HSE06 gives a FeAl$_{2}$(111) slab (Fddd, #70) (Al-terminated, with Al and Fe beneath, from the bulk band edges) an IP of 4.24 eV.